First-principles data

* ZrTiMoPd in P4mm: mBEEF electronic DOS in a window of about ±0.2 eV centered on the Fermi energy 0.624 states/eV per atom, avg. Fermi velocity vF 3.628 10⁵ m/s